First-principles data

compound; space group; theory; result
Sc2BaAs2O; P4/mmm; r²SCAN; "G 43.2 GPa; Young modulus 106 GPa; Poisson's ratio 0.23; volumetric mass density 4.93 g cm⁻³; K 58.8 GPa; A^U 1.5"
NiCu5Au4; P4/mmm; r²SCAN; "elastic constant C11 198 GPa; elastic constant C12 144 GPa; elastic constant C13 156 GPa; elastic constant C33 172 GPa; elastic constant C44 73.0 GPa; elastic constant C66 53.9 GPa"